Simulation summary

With B3LYP-D4/C-PCM, we obtain for the first transition state in the aqueous cleavage of the Si-F bond of Si(OH)3-F by water (no further explicit waters, etchant at 1 mol/L, associative path; at this point: Si-O forms) a distance between the central Si and the leaving F of 1.634 Å, an imaginary-mode frequency ν$_i$ (magnitude) of 115 cm⁻¹, a Si-O distance (forming bond) of 2.576 Å and a ∠(incoming group···central atom–leaving group) of 179 deg.
With ωB97X-D3(BJ), we obtain for the TS for the homogeneous vapor-phase exchange of ligands that converts NbH$_3$F$_2$ and SiH$_4$ into NbH$_4$F and SiH$_3$F (on the singlet surface) a Si-F distance (forming bond) of 1.88 Å and a Mayer bond order of the forming Si-F bond of 0.58.
Calculations on the precursor complex in the gas-phase ligand metathesis of RuF5 with SiH(CH3)3 giving RuHF4 and SiF(CH3)3 (multiplicity = 4) with ωB97X-D3(BJ) yield a Si-F bond distance (bond that forms during the reaction) of 3.01 Å and a Mayer bond order of the Si–F bond formed in the reaction of 0.00.